DFT results

r2SCAN with semicore states gives an O atom (bonded to 1 In and 2 Ga at 1.83 to 2.16 Å) in a-In-Ga-O (cation ratio In:Ga = 1:5) (quenched, defect-free, sample ID 4) (remark: such values missed their lab check; a learned potential made the glass; the sign means little, as η is near 1) a ¹⁷O QCC (C_Q) of 3.54 MHz.

r2SCAN with semicore states predicts that an O atom (bonded to 1 In and 2 Ga at 1.85 to 2.15 Å) in a-In-Ga-O (cation ratio In:Ga = 1:1) (quenched, defect-free, sample ID 6) (remark: such values missed their lab check; a learned potential made the glass) has a ¹⁷O QCC (C_Q) of 4.99 MHz.

LAK on r2SCAN geometries gives an O atom (bonded to 2 In, 1 Ga and 1 Zn at 1.85 to 2.58 Å) in non-crystalline In–Ga–Zn oxide with [In]:[Ga]:[Zn] = 2:1:2 (quenched, defect-free, sample ID 6) (remark: such values missed their lab check; a learned potential made the glass) a ¹⁷O QCC (C_Q) of 3.44 MHz.

LAK on r2SCAN geometries predicts that an O atom (bonded to 2 In and 2 Zn; 3.33 Å from the defect) at interstitial H (charge +1; as a hydroxyl; nearest metals Zn at 2.4 Å, In at 2.6 Å, In at 2.8 Å, In at 2.8 Å and In at 3.4 Å) in a-In-Zn-O (cation ratio In:Zn = 2:1) (remark: such values missed their lab check; a learned potential made the glass; includes a lasting rearrangement of the glass) has a ¹⁷O QCC (C_Q) of 1.93 MHz.

HSE06 on r2SCAN geometries gives an O atom (bonded to 4 In; 3.19 Å from the defect) at an O vacancy (charge 0; the missing O was bonded to 2 In, 1 Ga and 1 Zn; nearest metals Ga at 1.4 Å, In at 2.0 Å, In at 2.2 Å, Zn at 2.6 Å and Ga at 3.2 Å) in non-crystalline In–Ga–Zn oxide with [In]:[Ga]:[Zn] = 3:1:1 (remark: such values missed their lab check; a learned potential made the glass; it may ionize in a larger cell) a ¹⁷O QCC (C_Q) of -2.66 MHz.

DFT (r2SCAN) predicts that an O atom (bonded to 3 Ga; 3.24 Å from the defect) at an O vacancy with one H 2.1 Å away (charge -1; as H on metal; the missing O was bonded to 3 Ga; the metals nearest to the vacant site are Ga at 1.5 Å, Ga at 1.6 Å, Ga at 2.1 Å, Ga at 3.2 Å and Zn at 3.3 Å) in a-Ga-Zn-O (cation ratio Ga:Zn = 5:1) (remark: such values missed their lab check; a learned potential made the glass; metals trap two of the electrons) has a ¹⁷O QCC (C_Q) of 5.38 MHz and a ηQ of 0.41.

r2SCAN with semicore states predicts that an O atom (bonded to 1 In, 1 Ga and 1 Zn at 1.89 to 2.10 Å) in non-crystalline In–Ga–Zn oxide with [In]:[Ga]:[Zn] = 2:1:3 (quenched, defect-free, sample ID 5) (remark: such values missed their lab check; a learned potential made the glass) has a ¹⁷O QCC (C_Q) of 5.21 MHz.

r2SCAN with semicore states gives an O atom (bonded to 4 In at 2.09 to 2.31 Å) in In₂O₃ in the amorphous phase (quenched, defect-free, sample ID 7) (remark: such values missed their lab check; a learned potential made the glass) a ¹⁷O QCC (C_Q) of 3.05 MHz.

LAK on r2SCAN geometries predicts that an O atom (bonded to 3 Ga and 1 Zn at 1.87 to 2.27 Å) in a-Ga-Zn-O (cation ratio Ga:Zn = 1:1) (quenched, defect-free, sample ID 4) (remark: such values missed their lab check; a learned potential made the glass) has a ¹⁷O QCC (C_Q) of 2.93 MHz.

HSE06 on r2SCAN geometries gives an O atom (bonded to 4 Zn; 3.79 Å from the defect) at an O vacancy holding two H (charge 0; as two H on metals; the missing O was bonded to 2 In and 2 Zn; nearest metals Zn at 2.1 Å, Zn at 2.1 Å, In at 2.2 Å, In at 2.8 Å and Zn at 3.2 Å) in a-In-Zn-O (cation ratio In:Zn = 1:5) (remark: such values missed their lab check; a learned potential made the glass) a ¹⁷O QCC (C_Q) of -1.78 MHz.

LAK on r2SCAN geometries gives an O atom (bonded to 4 In; 2.22 Å from the defect) at interstitial H (charge -1; as H on metal; nearest metals In at 1.8 Å, In at 1.9 Å, In at 2.1 Å, Zn at 3.1 Å and In at 3.4 Å) in amorphous In-Zn oxide (In:Zn = 5:1) (remark: such values missed their lab check; a learned potential made the glass; the structure isn't a minimum in HSE06; usually not the lowest form at this charge) a ¹⁷O QCC (C_Q) of -2.24 MHz.

r2SCAN with semicore states gives an O atom (bonded to 3 Ga at 1.80 to 2.20 Å) in a-In-Ga-O (cation ratio In:Ga = 1:2) (quenched, defect-free, sample ID 4) (remark: such values missed their lab check; a learned potential made the glass) a ¹⁷O QCC (C_Q) of -4.18 MHz.

LAK on r2SCAN geometries gives an O atom (bonded to 1 In and 2 Zn; to 2 In and 2 Zn without the defect; 3.75 Å from the defect) at interstitial H (charge -1; as a hydroxyl; nearest metals Zn at 2.4 Å, Zn at 2.4 Å, In at 2.6 Å, In at 2.7 Å and Ga at 3.1 Å) in amorphous In-Ga-Zn oxide (In:Ga:Zn = 5:1:6) (remark: such values missed their lab check; a learned potential made the glass; it may ionize in a larger cell; metals trap two of the electrons, and in HSE06 such forms are almost never as stable as charge +1) a ¹⁷O QCC (C_Q) of 4.13 MHz.

LAK on r2SCAN geometries gives an O atom (bonded to 3 Ga; 2.79 Å from the defect) (the higher in coupling of 2 such) at an O vacancy holding one H (charge +1; as H on metal; the missing O was bonded to 3 Ga; nearest metals Ga at 1.9 Å, Ga at 2.2 Å, Ga at 2.2 Å, Ga at 3.2 Å and Ga at 3.4 Å) in Ga₂O₃ in the amorphous phase (remark: such values missed their lab check; a learned potential made the glass) a ¹⁷O QCC (C_Q) of 6.10 MHz.

HSE06 on r2SCAN geometries gives an O atom (bonded to 2 In and 2 Ga; 2.78 Å from the defect) at an O vacancy (charge +2; the missing O was bonded to 2 Ga and 1 Zn; nearest metals Zn at 2.1 Å, Ga at 2.4 Å, Zn at 2.9 Å, Ga at 2.9 Å and In at 3.1 Å) in InGaZnO₄ in the amorphous phase (remark: such values missed their lab check; a learned potential made the glass; the sign means little, as η is near 1) a ¹⁷O QCC (C_Q) of -3.70 MHz.

LAK on r2SCAN geometries predicts that an O atom (bonded to 1 In and 3 Zn; 3.39 Å from the defect) at interstitial H (charge -1; as a hydroxyl; nearest metals Zn at 2.4 Å, Zn at 2.4 Å, Zn at 2.7 Å, Zn at 2.8 Å and Zn at 2.9 Å) in amorphous In-Zn oxide (In:Zn = 1:3) (remark: such values missed their lab check; a learned potential made the glass; it may ionize in a larger cell; metals trap two of the electrons, and in HSE06 such forms are almost never as stable as charge +1; includes a lasting rearrangement of the glass) has a ¹⁷O QCC (C_Q) of -2.05 MHz.

LAK on r2SCAN geometries gives an O atom (bonded to 2 In and 2 Zn; 2.49 Å from the defect) at an O vacancy with one H 4.1 Å away (charge -1; as H on metal; the missing O was bonded to 2 In and 2 Zn; the metals nearest to the vacant site are Zn at 1.6 Å, In at 1.8 Å, In at 2.5 Å, In at 3.1 Å and Zn at 3.3 Å) in a-In-Zn-O (cation ratio In:Zn = 1:1) (remark: such values missed their lab check; a learned potential made the glass; metals trap two of the electrons, and in HSE06 such forms are almost never as stable as charge +1) a ¹⁷O QCC (C_Q) of -2.45 MHz.

HSE06 on r2SCAN geometries predicts that an O atom (bonded to 3 Ga; 3.42 Å from the defect) at interstitial H (charge -1; as H on metal; nearest metals Ga at 1.6 Å, Ga at 1.6 Å, Ga at 2.5 Å, Ga at 3.1 Å and Ga at 3.3 Å) in non-crystalline In–Ga–Zn oxide with [In]:[Ga]:[Zn] = 1:4:1 (remark: such values missed their lab check; a learned potential made the glass; usually not the lowest form at this charge; includes a lasting rearrangement of the glass) has a ¹⁷O QCC (C_Q) of 3.50 MHz.

DFT (r2SCAN) predicts that an O atom (bonded to 2 In and 2 Zn; 3.72 Å from the defect) at an O vacancy (charge 0; the missing O was bonded to 3 In and 1 Zn; nearest metals In at 2.0 Å, Zn at 2.4 Å, In at 2.5 Å, In at 2.5 Å and In at 3.0 Å) in non-crystalline In–Ga–Zn oxide with [In]:[Ga]:[Zn] = 1:3:6 (remark: such values missed their lab check; a learned potential made the glass; it may ionize in a larger cell) has a ¹⁷O QCC (C_Q) of -2.10 MHz and a ηQ of 0.63.

HSE06 on r2SCAN geometries predicts that an O atom (bonded to 1 In and 2 Ga; 3.14 Å from the defect) at an O vacancy (charge +2; the missing O was bonded to 2 In and 1 Ga; nearest metals Ga at 2.0 Å, In at 2.5 Å, In at 3.0 Å, In at 3.2 Å and Ga at 3.4 Å) in amorphous In-Ga oxide (In:Ga = 3:1) (remark: such values missed their lab check; a learned potential made the glass; includes a lasting rearrangement of the glass) has a ¹⁷O QCC (C_Q) of 5.41 MHz.

HSE06 on r2SCAN geometries gives an O atom (bonded to 4 In; 3.10 Å from the defect) at an O vacancy holding one H (charge +1; as H on metal; the missing O was bonded to 4 In; nearest metals In at 2.0 Å, In at 2.2 Å, In at 2.3 Å, In at 2.6 Å and In at 3.6 Å) in a-In-Ga-O (cation ratio In:Ga = 2:1) (remark: such values missed their lab check; a learned potential made the glass) a ¹⁷O QCC (C_Q) of 2.41 MHz.

DFT (r2SCAN) gives an O atom (bonded to 1 Ga and 2 Zn; 3.20 Å from the defect) at interstitial H (charge -1; as a hydroxyl; nearest metals Zn at 2.3 Å, Zn at 2.5 Å, Zn at 2.8 Å, Zn at 3.0 Å and Zn at 3.4 Å) in a-Ga-Zn-O (cation ratio Ga:Zn = 1:5) (remark: such values missed their lab check; a learned potential made the glass; metals trap two of the electrons, and in HSE06 such forms are almost never as stable as charge +1; includes a lasting rearrangement of the glass) a ¹⁷O QCC (C_Q) of 4.62 MHz and a ηQ of 0.36.

DFT (r2SCAN) gives an O atom (bonded to 2 Ga and 1 Zn; 2.82 Å from the defect) at interstitial H (charge -1; as H on metal; nearest metals Ga at 1.6 Å, Zn at 1.8 Å, Ga at 3.0 Å, Ga at 3.1 Å and Ga at 3.2 Å) in a-Ga-Zn-O (cation ratio Ga:Zn = 2:1) (remark: such values missed their lab check; a learned potential made the glass; usually not the lowest form at this charge; includes a lasting rearrangement of the glass) a ¹⁷O QCC (C_Q) of 5.52 MHz and a ηQ of 0.53.

DFT (r2SCAN) predicts that an O atom (bonded to 4 In; 2.96 Å from the defect) at interstitial H (charge -1; as H on metal; nearest metals Ga at 1.6 Å, In at 2.3 Å, Zn at 2.7 Å, In at 2.8 Å and In at 3.3 Å) in non-crystalline In–Ga–Zn oxide with [In]:[Ga]:[Zn] = 3:2:1 (remark: such values missed their lab check; a learned potential made the glass; usually not the lowest form at this charge) has a ¹⁷O QCC (C_Q) of -1.44 MHz and a ηQ of 0.39.

LAK on r2SCAN geometries predicts that an O atom (bonded to 4 Zn; 3.71 Å from the defect) at an O vacancy holding two H (charge +2; as one H on metal and a hydroxyl; the missing O was bonded to 2 In and 1 Zn; nearest metals Zn at 1.9 Å, In at 2.0 Å, In at 2.0 Å, In at 3.2 Å and Zn at 3.9 Å) in a-In-Zn-O (cation ratio In:Zn = 1:2) (remark: such values missed their lab check; a learned potential made the glass) has a ¹⁷O QCC (C_Q) of 2.04 MHz.

LAK on r2SCAN geometries predicts that an O atom (bonded to 2 In, 1 Ga and 1 Zn; 3.08 Å from the defect) at an O vacancy holding two H (charge +2; as one H on metal and a hydroxyl; the missing O was bonded to 2 Ga and 1 Zn; nearest metals Ga at 1.7 Å, Zn at 2.1 Å, Ga at 2.9 Å, Ga at 3.1 Å and Zn at 3.3 Å) in non-crystalline In–Ga–Zn oxide with [In]:[Ga]:[Zn] = 1:2:1 (remark: such values missed their lab check; a learned potential made the glass; includes a lasting rearrangement of the glass) has a ¹⁷O QCC (C_Q) of -1.66 MHz.

HSE06 on r2SCAN geometries predicts that an O atom (bonded to 2 In and 2 Ga; 3.05 Å from the defect) at interstitial H (charge -1; as a hydroxyl; nearest metals Ga at 2.4 Å, Ga at 2.5 Å, In at 2.6 Å, Ga at 2.8 Å and In at 3.2 Å) in amorphous In-Ga-Zn oxide (In:Ga:Zn = 2:3:1) (remark: such values missed their lab check; a learned potential made the glass; the structure isn't a minimum in HSE06; metals trap two of the electrons, and in HSE06 such forms are almost never as stable as charge +1) has a ¹⁷O QCC (C_Q) of 2.27 MHz.

HSE06 on r2SCAN geometries predicts that an O atom (bonded to 2 In and 2 Zn; 3.61 Å from the defect) at interstitial H (charge -1; as a hydroxyl; nearest metals Zn at 2.4 Å, Zn at 2.4 Å, Zn at 2.5 Å, Zn at 2.8 Å and In at 2.9 Å) in non-crystalline In–Ga–Zn oxide with [In]:[Ga]:[Zn] = 1:1:2 (remark: such values missed their lab check; a learned potential made the glass; it may ionize in a larger cell; metals trap two of the electrons, and in HSE06 such forms are almost never as stable as charge +1; includes a lasting rearrangement of the glass) has a ¹⁷O QCC (C_Q) of -2.52 MHz.